smirnite (Bi2TeO5), aluminum replacing tellurium (Al(Te)), on 1 of 4 sublattice sites by r2SCAN+D3(BJ) -> average distance from the dopant site to its 3 nearest neighbors 1.766 Å, relative change in volume per atom -5.521 %
GaAlSe3 [R3c, rhombohedral], (11-20) surface, 12.9 Å slab by HSE06 hybrid DFT (remark: doubtful: the cells may differ in a second way, such as a distortion that only some of them made, so their differences needn't come from the stated change) -> calculated band gap 1.79 eV
In2Al3P2As3 [C2, monoclinic], neutral arsenic on the aluminum site (As(Al)) (site 2 of 2), 30-atom supercell, referenced to the pure elements by MACE-MPA-0+D3(BJ) (machine-learned potential) -> E_f 2.04 eV
HfSn4SSe9 [Cm, monoclinic], nanosheet, 2L by HSE06+D3 -> calculated lowest direct bandgap 1.461 eV
Ba2Pt4InSn [P-3m1] by SevenNet-0 (machine-learned potential) -> B0 70 GPa
SnGe5N8 [I-4, tetragonal], neutral vacancy on the nitrogen sublattice (V(N)) (next to 3 Ge), 28-atom supercell, referenced to the pure elements by DFT (PBEsol) -> E_f 2.51 eV
Ba2WInO6 [Fm-3m], neutral H interstitial, 30-atom cell, from the pure elements by r2SCAN meta-GGA -> E_f 2.02 eV
WRu3Si2 [P4/mmm, tetragonal], (101) surface, 11.0 Å slab by rev-vdW-DF2 -> density of states within about 0.2 eV of the Fermi energy 0.585 states/eV per atom
ZrInSeS [R3m, rhombohedral] by DFT (PBEsol) -> volume 22.6 Å3/atom
Ni6Co2CuIn6 [R-3, rhombohedral] by DFT (PBEsol) -> calculated band gap 0.00 eV
Sr2Zn3Ga5 [P-4m2, tetragonal], neutral vacancy on the zinc sublattice (V(Zn)) (4-fold site), cell size N_atoms = 30 by DFT-LDA -> density of states within about 0.4 eV of the Fermi energy 0.343 states/eV per atom
In3Ga2P3Sb2 [Cm, monoclinic], (010) surface, 4.2 Å slab by HSE06 hybrid DFT -> valence band maximum below the vacuum level 5.57 eV
In2SnBi2 [C2/m, monoclinic], thallium replacing indium (Tl(In)) (2-fold site), on 1 of 12 sublattice sites by optB88-vdW (remark: doubtful) -> density of states within about 0.4 eV of the Fermi energy 0.459 states/eV per atom
HgGa4Sb4Te [R3m], Bi substituting for Sb (site 3 of 4), 1 in 16 by optPBE-vdW (remark: doubtful: it includes the strain energy of another functional's geometry) -> substitution energy E_sub 0.35 eV
MoSSe [Pnnm, orthorhombic] by r2SCAN+D3(BJ) -> median of the optical transition energies 3.931 eV
ZrFe6Ge6 [P6/mmm, hexagonal] by PBEsol+DMFT (remark: not the ground state) -> largest screened d-shell local moment in the paramagnetic phase 1.000 Bohr magnetons, highest instantaneous on-site magnetic moment of the d electrons 1.931 Bohr magnetons, ratio of the quasiparticle effective mass to the band mass 2.392
MoNiP [Pnma, orthorhombic], (010) surface, 10.9 Å slab by HSEsol (remark: doubtful: it includes the strain energy of another functional's geometry) -> E_surf 2.32 J m-2
TiPt3Te8 [P-3m1], Rh substituting for Pt (site 1 of 2), 1 in 12 by rVV10 -> density of states within about 0.4 eV of the Fermi energy 0.563 states/eV per atom
Ti3Pt2NiGe3 [Imm2], (010) surface, 12.3 Å film by MACE-MPA-0 (machine-learned potential) -> E_surf 1.61 J m-2
Cd2YAg [Imm2, orthorhombic] by SevenNet-0 (machine-learned potential) -> B0 62 GPa
Sc4FeCoSi2Ge2 [Cm, monoclinic] by r2SCAN meta-GGA -> density of states within about 0.4 eV of the Fermi energy 0.594 states/eV per atom, Hill-averaged shear modulus GH 80.77 GPa, Young's modulus E in the Hill approximation 198.4 GPa, mixing energy relative to Sc2FeSiGe and Sc2CoSiGe in the C2/m structure -0.507 meV/atom, ν (Hill average) 0.228, longitudinal sound speed in the polycrystalline material 6.755 km s⁻¹
VCr2Mn [I4/mmm, tetragonal], (100) surface, 8.0 Å slab by DFT (PBEsol) -> density of states within about 0.2 eV of the Fermi energy 1.115 states/eV per atom
Nb2IrCo3 [P63/mmc, hexagonal], (10-10) surface, 8.2 Å slab by HSE06 hybrid DFT -> workfunction 4.17 eV
Cs2TiP2 [Ibam, orthorhombic], neutral hydrogen interstitial defect (H(i)), cell size N_atoms = 30 by DFT-LDA -> net μ_spin per cell 1 Bohr magnetons, highest spin moment of any atom 0.531 Bohr magnetons
SnZnS2, indium replacing zinc (In(Zn)) in a sheet, on 1 of 8 sublattice sites by r2SCAN meta-GGA (remark: doubtful) -> valence band maximum below the vacuum level 5.18 eV
FeN4 [P-1, triclinic], (110) surface, 3.6 Å slab by HSE06 hybrid DFT -> valence band maximum below the vacuum level 5.18 eV
LaPtAs [P63/mmc], Ag substituting for Pt, 1 in 8 by MS-PBEl -> density of states within about 0.4 eV of the Fermi energy 0.445 states/eV per atom
CaC2-type YC2, niobium replacing yttrium (Nb(Y)), on 1 of 8 sublattice sites by r2SCAN+D3(BJ) -> density of states within about 0.4 eV of the Fermi energy 0.258 states/eV per atom
Sc2NiIn [P4/mmm, tetragonal], (110) surface, 9.0 Å slab by r2SCAN meta-GGA -> average nearest-neighbour interatomic distance 2.686 Å, extent of the slab's atomic coordinates along the surface normal 6.955 Å, separation of the closest pair of atoms 2.472 Å
Cs2TaBrI5 [I4mm], Te substituting for Br, 1 in 4 by OFR2 (remark: doubtful: it includes the strain energy of another functional's geometry) -> substitution energy E_sub 1.09 eV
HgZn4S3Se2 [Imm2], (100) surface, 7.9 Å film by HISS+SOC -> valence band maximum below the vacuum level 6.59 eV
wurtzite-derived Mg2PN3, palladium replacing magnesium (Pd(Mg)), on 1 of 12 sublattice sites by r2SCAN+rVV10 -> substitution energy E_sub 4.49 eV